DFT results

[r²SCAN+rVV10] β-Si₃N₄(0001) bearing 6.0 OH and 6.0 NH per nm², following the adsorption of 5.3 HCl per nm², 1.50 nm² cell (remark: a rebuilt layer, which a real surface needn't reach; the starting surface has a lower form): broken back-bond count per simulation cell = 4
[r²SCAN+rVV10] initially bare Si(111), with adatoms and rest atoms (2×2), after adsorbing 0.7 HCl per nm², 1.53 nm² cell (remark: a rebuilt layer, which a real surface needn't reach): broken back-bond count per simulation cell = 6